We ran r²SCAN on the (101) surface of ScRh4In3 [I4/mmm] (ending in half a plane of In over Rh, In, Rh and Sc) and found that its tensile surface stress averaged over directions is 2.3 N/m.
When V5La4Si4O22 [C2/m] is calculated with r²SCAN, the formation energy is -3.19 eV/atom.
When the Te–vacancy pair (V_Si–Te_Si) in c-Si is calculated with r²SCAN (remark: the host may rearrange around v_Si(-2)), the binding energy (positive if they attract) (Te_Si(+1) + v_Si(-2) → Te_Si–v_Si(-1)) is 2.74 eV and the binding energy (positive if they attract) (Te_Si(0) + v_Si(-2) → Te_Si–v_Si(-2)) is 2.68 eV.
We ran r2SCAN+rVV10 with HSE06 band edges on S on the Zn site (S_Zn) in Zn5Te4S [Imm2] (Wyck. 2a, frac. coords. 0 0 0, most defect-favoring growth limit) (remark: further charges may be stable) and found that its formation energy with Fermi level at valence band top (charge 0) is 2.36 eV, its formation energy with Fermi level at valence band top (charge -1) is 3.46 eV and its formation energy with Fermi level at valence band top (charge -2) is 4.62 eV.